{"compound": "Cs2GeCl5I", "space_group": "I4mm, tetragonal", "system": "+0.75% biaxial strain in the (110) plane", "method": "PET-OMAD-S (machine-learned potential)", "strain energy Es [meV per atom]": 0.189, "mean in-plane stress (negative in compression) [GPa]": 0.120}
{"compound": "epsilon-elemental iron", "system": "+1.5% shear strain between [0001] and [1-100]", "method": "PET-OMat-S (machine-learned potential)", "strain energy Es [meV per atom]": 0.793, "shear stress σs [GPa]": 1.639}
{"compound": "FrKI2", "space_group": "R-3m, rhombohedral", "system": "-1.5% biaxial strain in the (0001) plane", "method": "BEEF-vdW", "strain energy Es [meV per atom]": 1.046, "mean in-plane stress (negative in compression) [GPa]": -0.191}
{"compound": "Mg4ZnO5", "space_group": "Immm, orthorhombic", "system": "-3% biaxial strain in the (010) plane", "method": "rigid-ion Morse (force field)", "strain energy Es [meV per atom]": 20.17, "mean in-plane stress (negative in compression) [GPa]": -12.34}
{"compound": "wurtzite GaAs", "space_group": "P63mc", "system": "-1% biaxial strain in the (11-20) plane", "method": "r2SCAN", "strain energy Es [meV per atom]": 2.452, "mean in-plane stress (negative in compression) [GPa]": -1.641}
{"compound": "FrRb2TaO4", "space_group": "I-42m, tetragonal", "system": "+2% biaxial strain in the (001) plane", "method": "PET-MAD-S 1.6 (machine-learned potential)", "strain energy Es [meV per atom]": 2.526, "mean in-plane stress (negative in compression) [GPa]": 0.938}
{"compound": "Sc2GeSb2Te7", "space_group": "P-3m1", "system": "+2% biaxial strain in the (0001) plane", "method": "LDA", "strain energy Es [meV per atom]": 5.583, "mean in-plane stress (negative in compression) [GPa]": 1.550}
{"compound": "wurtzite zinc monosulfide", "system": "-0.8% uniaxial strain along [11-20]", "method": "optB88-vdW", "strain energy Es [meV per atom]": 0.379, "uniaxial normal stress (compression negative) [GPa]": -0.788}
{"compound": "SnGe5N8", "space_group": "F-43m, cubic", "system": "+1.6% biaxial strain in the (001) plane, other dimensions held", "method": "r2SCAN", "strain energy Es [meV per atom]": 8.321, "mean in-plane stress (negative in compression) [GPa]": 7.643}
{"compound": "orthorhombic germanium(II) selenide", "system": "+1% uniaxial strain along [010], other dimensions held", "method": "LDA", "strain energy Es [meV per atom]": 0.706, "uniaxial normal stress (compression negative) [GPa]": 1.030}
{"compound": "γ-gallium monoselenide", "system": "+0.8% uniaxial strain along [1-100]", "method": "r²SCAN+D3(BJ)", "strain energy Es [meV per atom]": 0.437, "uniaxial normal stress (compression negative) [GPa]": 0.775}
{"compound": "Cd3HgS2Se2", "space_group": "R3m, rhombohedral", "system": "+1% biaxial strain in the (10-10) plane", "method": "PBEsol", "strain energy Es [meV per atom]": 1.230, "mean in-plane stress (negative in compression) [GPa]": 0.743}
{"compound": "Hg4Zn3Se2Te5", "space_group": "R3m", "system": "+2.4% biaxial strain in the (11-20) plane", "method": "PBEsol", "strain energy Es [meV per atom]": 8.102, "mean in-plane stress (negative in compression) [GPa]": 1.823}
{"compound": "full-Heusler NbFe2Al", "space_group": "Fm-3m", "system": "-1% biaxial strain in the (110) plane", "method": "vdW-DF", "strain energy Es [meV per atom]": 3.836, "mean in-plane stress (negative in compression) [GPa]": -4.124}
{"compound": "cubic distrontium silicide", "system": "-0.8% biaxial strain in the (001) plane", "method": "vdW-DF-cx", "strain energy Es [meV per atom]": 1.053, "mean in-plane stress (negative in compression) [GPa]": -0.608}
{"compound": "wurtzite boron monoarsenide", "space_group": "P63mc, hexagonal", "system": "-4.5% uniaxial strain along [0001], other dimensions held", "method": "PBEsol", "strain energy Es [meV per atom]": 35.73, "uniaxial normal stress (compression negative) [GPa]": -19.37}
{"compound": "SiC", "space_group": "P3m1", "system": "+3% uniaxial strain along [11-20]", "method": "non-SCC DFTB (tight binding)", "strain energy Es [meV per atom]": 11.70, "uniaxial normal stress (compression negative) [GPa]": 11.11}
{"compound": "SrCaRh4Sn4", "space_group": "Cmmm", "system": "+3% uniaxial strain along [001], other dimensions held", "method": "PET-OMAD-S (machine-learned potential)", "strain energy Es [meV per atom]": 7.690, "uniaxial normal stress (compression negative) [GPa]": 3.564}
{"compound": "CsSnH", "space_group": "Ama2, orthorhombic", "system": "+1.5% shear strain between [010] and [100]", "method": "r2SCAN", "strain energy Es [meV per atom]": 0.037, "shear stress σs [GPa]": 0.023}
{"compound": "YFe2Ga2C", "space_group": "P4/mmm", "system": "+3% biaxial strain in the (001) plane, other dimensions held", "method": "PET-OMat-S (machine-learned potential)", "strain energy Es [meV per atom]": 25.95, "mean in-plane stress (negative in compression) [GPa]": 8.975}
{"compound": "Cu2CdSiSTe2Se", "space_group": "Cm", "system": "+2.4% shear strain between [100] and [010]", "method": "AM05", "strain energy Es [meV per atom]": 0.623, "shear stress σs [GPa]": 0.345}
{"compound": "LaYRu2Co2B4", "space_group": "C222, orthorhombic", "system": "+1.5% uniaxial strain along [100]", "method": "CHGNet 0.3.0 (machine-learned potential)", "strain energy Es [meV per atom]": 0.926, "uniaxial normal stress (compression negative) [GPa]": 1.335}
{"compound": "PbSnTe2", "space_group": "R3m, rhombohedral", "system": "-2.4% uniaxial strain along [1-100]", "method": "r²SCAN+rVV10", "strain energy Es [meV per atom]": 2.429, "uniaxial normal stress (compression negative) [GPa]": -0.932}
{"compound": "GaAl3AsSb3", "space_group": "R3m", "system": "-3% uniaxial strain along [1-100]", "method": "PET-OMat-S+D3(BJ) (machine-learned potential)", "strain energy Es [meV per atom]": 6.171, "uniaxial normal stress (compression negative) [GPa]": -2.377}
{"compound": "Na2YBiTe3Se", "space_group": "Pm", "system": "-2% biaxial strain in the (010) plane", "method": "PBEsol", "strain energy Es [meV per atom]": 5.014, "mean in-plane stress (negative in compression) [GPa]": -1.387}
{"compound": "InAlN2", "space_group": "R-3m, rhombohedral", "system": "+3.6% biaxial strain in the (0001) plane", "method": "PET-OMAD-S+D3(BJ) (machine-learned potential)", "strain energy Es [meV per atom]": 41.14, "mean in-plane stress (negative in compression) [GPa]": 16.29}
{"compound": "CdAlGaSe3Te", "space_group": "P1, triclinic", "system": "-1.5% biaxial strain in the (100) plane", "method": "PBEsol", "strain energy Es [meV per atom]": 2.674, "mean in-plane stress (negative in compression) [GPa]": -1.073}
{"compound": "Al2BP2As", "space_group": "I-4m2, tetragonal", "system": "-2.4% biaxial strain in the (001) plane", "method": "LDA", "strain energy Es [meV per atom]": 11.56, "mean in-plane stress (negative in compression) [GPa]": -4.427}
{"compound": "WMoS3Se", "space_group": "P3m1, trigonal", "system": "+1.2% uniaxial strain along [0001]", "method": "LDA", "strain energy Es [meV per atom]": 0.208, "uniaxial normal stress (compression negative) [GPa]": 0.593}
{"compound": "hexagonal delafossite ScCuO2", "system": "+1.12% shear strain between [0001] and [11-20]", "method": "PBEsol", "strain energy Es [meV per atom]": 0.091, "shear stress σs [GPa]": 0.205}
{"compound": "Sb2SO6", "space_group": "C2/c, monoclinic", "system": "-2.25% biaxial strain in the (010) plane, other dimensions held", "method": "r2SCAN", "strain energy Es [meV per atom]": 3.695, "mean in-plane stress (negative in compression) [GPa]": -1.997}
{"compound": "ZnCdSn3O8", "space_group": "Cm, monoclinic", "system": "+1.5% uniaxial strain along [010], other dimensions held", "method": "PBEsol", "strain energy Es [meV per atom]": 2.448, "uniaxial normal stress (compression negative) [GPa]": 3.969}